First-principles data

Σ11 (995)/(-3 -3 13)[1-10] asymmetric tilt grain boundary in fcc Al
functional: r²SCAN
remark: this method missed its lab check; a lower structure may exist
grain boundary formation energy: 0.513 J/m²
area-normalized excess volume: 0.33 Å

the Σ51 (551)[1-10] symmetric tilt grain boundary in CsCl-type RuAl
functional: r²SCAN
remark: not checked against measurements
grain boundary formation energy: 1.677 J/m²
area-normalized excess volume: 0.28 Å

Σ51 (117)[1-10] symmetric tilt grain boundary in rock-salt ZrN
functional: RPBE
remark: not checked against measurements
σGB (grain boundary energy): 2.022 J/m²

the Σ13 (431)[-111] symmetric tilt grain boundary in L12 Al3Sc
functional: RPBE
remark: not checked against measurements
σGB (grain boundary energy): 0.965 J/m²

the Σ55 (756)[11-2] symmetric tilt grain boundary in fcc Ir
functional: r²SCAN
remark: this method missed its lab check
grain boundary formation energy: 1.562 J/m²
area-normalized excess volume: 0.27 Å

hcp Ti (21-32) twin boundary
functional: r²SCAN
remark: this method missed its lab check
grain boundary formation energy: 0.784 J/m²
area-normalized excess volume: 0.04 Å

Σ35 (513)[11-2] symmetric tilt grain boundary in diamond-cubic Ge
functional: GGA-PBEsol
remark: not checked against measurements
σGB (grain boundary energy): 0.323 J/m²

the (012) twin boundary in C54 TiSi2, with a the shortest axis and c the longest
functional: RPBE
remark: not checked against measurements
σGB (grain boundary energy): 1.324 J/m²

asymmetric 27.8° grain boundary (2 -8 7)/(-10 4 1) (Σ13) in L12 Ni3Si
functional: RPBE
remark: not checked against measurements; may depend on the cell's size
grain boundary formation energy: 1.11 J/m²

symmetric Σ17 (410) tilt boundary about [001] in diamond-structured C
functional: GGA-PBEsol
remark: not checked against measurements
σGB (grain boundary energy): 3.896 J/m²

the asymmetric 26.5° grain boundary (7 -12 4)/(-13 -6 2) (Σ19) in fluorite CoSi2
functional: RPBE
remark: not checked against measurements
grain boundary formation energy: 0.94 J/m²

Σ59 (7-13)[11-2] symmetric tilt grain boundary in rock-salt HfN
functional: r²SCAN
remark: not checked against measurements
grain boundary formation energy: 1.984 J/m²
area-normalized excess volume: 0.75 Å

asymmetric Σ3 (33-2)//(-1 -1 14) tilt boundary about [1-10] in BCC Mo
functional: GGA-PBEsol
remark: the same calculation in r2SCAN missed its lab check
σGB (grain boundary energy): 1.237 J/m²

the (021) twin boundary in MnP-type NiSi
functional: RPBE
remark: not checked against measurements
σGB (grain boundary energy): 1.045 J/m²

(21-32) twin boundary in hcp Os
functional: RPBE
remark: the same calculation in r2SCAN missed its lab check
σGB (grain boundary energy): 2.364 J/m²

Σ3 (112)[1-10] symmetric tilt grain boundary in bcc Ta
functional: r²SCAN
remark: this method missed its lab check
σGB (grain boundary energy): 0.256 J/m²
BFV (boundary free volume per unit area): 0.04 Å